DFT results

With r2SCAN, we obtain for rhombohedral KBa$_3$IrO$_6$ [R-3c] a bulk modulus of 80 GPa. With r2SCAN, we obtain for orthorhombic MgPd$_4$Au [Cmmm] a bulk modulus of 154 GPa. Calculations on orthorhombic Er$_3$Ru$_2$Ge$_3$ [Cmcm] with r2SCAN yield a bulk modulus of 115 GPa. Calculations on orthorhombic Sm(SeO$_3$)Cl [Pnma] with r2SCAN yield a bulk modulus of 39 GPa. With r2SCAN, we obtain for Sr2LaY [P4mm] a bulk modulus of 19 GPa. With r2SCAN, we obtain for monoclinic La$_8$AuAl$_2$ [C2/m] a bulk modulus of 38 GPa. With r2SCAN+rVV10, we obtain for HfTi4Se10 [P-3m1] a bulk modulus of 36 GPa. Calculations on hexagonal LaCu$_4$Ga$_6$ [P-6m2] with r2SCAN yield a bulk modulus of 99 GPa.